Computed values

Hg3CdS4 in Cm / PBEsol / mean distance from Cd to its 4 nearest neighbours: 2.532 Å / mean distance from Hg to its 4 nearest neighbours: 2.548 Å